Computed values

1. aqueous cleavage of the Si-N bond of Si(OPO(OH)2)(OH)2-NHSiH3 (a cluster model of nitride in phosphoric acid) by HF, with 3 extra explicit water molecules and 1 M etchant, via an associative route: ωB97M-V/C-PCM//B3LYP-D4 (remark: this method missed its lab check) Gibbs energy of the reactant complex relative to the separated reactants (25 °C) -1.8 kJ/mol, Gibbs energy of the first transition state relative to the separated reactants (Si-F forms, 25 °C) 13.3 kJ/mol, Gibbs energy of the intermediate relative to the separated reactants (adduct, 25 °C) -34.7 kJ/mol, Gibbs energy of the second transition state relative to the separated reactants (Si-N breaks, 25 °C) -19.5 kJ/mol, Gibbs energy of the product complex relative to the separated reactants (25 °C) -66.8 kJ/mol
2. gas-phase reaction AsH2(tBu) + NH3 → AsH(tBu)(NH2) + H2: PBE0-D3(BJ) magnitude of the transition state's imaginary frequency 1029 cm-1, N-H distance in the transition state (breaking bond) 1.136 Å, As-H distance in the transition state (breaking bond) 2.141 Å, H-H distance in the transition state (forming bond) 1.257 Å, As-N distance in the transition state (forming bond) 2.005 Å
3. a-Ga-Zn-O (cation ratio Ga:Zn = 1:5), O atom (neighbours Ga at 1.84 Å (which has 3 O), Ga at 1.85 Å (4 O), Zn at 1.99 Å (4 O), Zn at 2.47 Å (5 O); 2.96 Å from the defect) at an O vacancy (charge +1; the missing O was bonded to 2 Ga and 1 Zn; nearest metals Ga at 1.6 Å, Ga at 1.9 Å, Zn at 2.2 Å, Zn at 3.0 Å and Zn at 3.4 Å): r2SCAN (remark: a learned potential made the glass; the structure isn't a minimum in HSE06; this form is never the stable one in HSE06) net s spin on the atom (in its PAW sphere) 0.003 electrons, net p spin on the atom (in its PAW sphere) 0.050 electrons
4. α-Al2O3, complex formed by a N substitutional on O and a N substitutional on O, charge +1, spin 1/2, about C1 symmetry, nucleus: O with 4 Al at 1.83 to 2.03 Å, 2.87 Å from the atom with the most spin: HSE06 principal ¹⁷O hyperfine value (smallest in size) -3.26 MHz, principal ¹⁷O hyperfine value (middle in size) -3.33 MHz, principal ¹⁷O hyperfine value (largest in size) -12.2 MHz, core-polarization part of the isotropic ¹⁷O hyperfine coupling 2.14 MHz
5. non-crystalline HfO2 with 6.7 surface OH groups per square nanometer, reaction C6H13S* + H* → HexSH at a full inhibitor layer of hexanethiol (bound by HexSH + OH* → C6H13S* + H2O; 4.2 per nm²), simulation cell cross-section 1.19 nm²: ωB97M-V//r2SCAN+rVV10 (remark: r2SCAN+rVV10 missed its lab check on layers' densities and losses; one patch of a glass that a learned potential made) activation barrier 0.57 eV, reaction energy (to the adsorbed products) 0.21 eV, reaction energy (to the separated products) 1.46 eV, desorption energy of the gaseous product 1.26 eV
6. (100)-oriented δ-ZnCl2 surface, reaction Zn* + 2 Cl* + 2 NMe3(g) → Zn vacancy + ZnCl2(NMe3)2(g) at a top Zn atom (originally bonded to 4 Cl), 1.82 nm^2 surface supercell: RPBE//r2SCAN+rVV10 (remark: not checked against measurements) overall reaction energy per atom removed 0.24 eV
7. CH3N(C)CHCN(CH2)CH3* → CH3N(C)CHCN(CH)CH3* + H* on Co(0001): optB88-vdW//rev-vdW-DF2 (remark: not checked against measurements) reaction energy (each species adsorbed separately) -0.14 eV
8. magnesium oxide (MgO) [#225], Sr substitutional on Mg, zero net charge: PBEsol (partly with r2SCAN force constants) + T-matrix and Boltzmann transport (remark: the same calculation in r2SCAN missed its lab check) threshold defect concentration (lowering the lattice thermal conductivity at 300 K by 10%) 2.1e+19 cm⁻³, threshold defect concentration (lowering the lattice thermal conductivity at 300 K by 50%) 3.8e+20 cm⁻³
9. In-Ga-Zn oxide (amorphous, 1:3:6 metal atomic ratio), Zn atom (bonded to 3 O; to 4 O without the defect; 2.49 Å from the defect) at an O vacancy holding two H (charge +2; as one H on metal and a hydroxyl; the missing O was bonded to 1 In, 1 Ga and 1 Zn; nearest metals Ga at 2.1 Å, Zn at 2.5 Å, In at 2.7 Å, Zn at 3.3 Å and Ga at 3.5 Å): HSE06 on r2SCAN geometries (remark: such values missed their lab check; a learned potential made the glass) quadrupole coupling C_Q of ⁶⁷Zn 48.9 MHz
10. clean (100) surface of TiC, etch step HBr(g) → Br (on 1 Ti) + H (on 1 C) (HBr breaking its H-Br bond), 1.21 nm^2 surface supercell: r2SCAN+rVV10 (remark: not checked against measurements; no saddle was found) activation barrier (from the start of the path) 0.00 eV
11. water-solvated [RuO4] complex, tetrahedral coordination, spin singlet: B3LYP-D4/C-PCM with 12 explicit outer waters mean bond length from Ru to oxo 1.679 Å, mean number of hydrogen bonds donated to the outer waters 0.0, mean number of hydrogen bonds accepted from the outer waters 0.0
12. a-InGaZnO4 (cooling rate 3 K/ps), Ga atom (with a share of the trapped electrons; neighbours O at 1.86, 1.91 and 1.93 Å; nearest metal Zn at 2.54 Å; 1.45 Å from the defect) at an O vacancy (charge 0; the missing O was bonded to 1 In, 1 Ga and 2 Zn; nearest metals Ga at 1.5 Å, Zn at 1.5 Å, In at 2.2 Å, Zn at 2.5 Å and Zn at 3.6 Å): r2SCAN (remark: a learned potential made the glass) gain of s electrons in the atom's sphere (relative to the same atom without the defect) 0.09
13. gaseous Si(OH)2(OEt)⁻, singlet, anion of: ethoxodihydroxosilicon: ωB97X-D3(BJ) Hirshfeld charge on the Si atom -0.03 e, Hirshfeld charge on each hydroxo ligand -0.28 e, Hirshfeld charge on the ethoxo ligand -0.39 e
14. one W atom on free-standing monolayer 1H-WS2 with two S vacancies, one in each face and as close as they can be: r2SCAN+rVV10 (remark: this method missed its lab check) binding energy (at its deepest site, against the free atom, positive if bound) 4.55 eV, energy relative to the free atom (at the transition state for passing through) -1.36 eV, energy relative to bulk W (at its deepest site) 3.81 eV, energy relative to bulk W (at the transition state for passing through) 7.00 eV, energy relative to an adatom on the pristine sheet (at its deepest site) -3.12 eV, energy relative to an adatom on the pristine sheet (at the transition state for passing through) 0.06 eV
15. dissociation of CNH2* into NH2* and C* on Mo/N-terminated β-Mo2N(001): r2SCAN+rVV10//rev-vdW-DF2 (remark: not checked against measurements) reaction energy (each species adsorbed separately) -0.96 eV
16. the reaction Al(acac)(CH3)* → Al(CH3)* + acac* on Rh(111), acac: acetylacetonate: r2SCAN+rVV10//rev-vdW-DF2 (remark: the same calculation in rev-vdW-DF2 missed its lab check; the slab's lower magnetic state isn't used) activation barrier from the adsorbed reactant 1.36 eV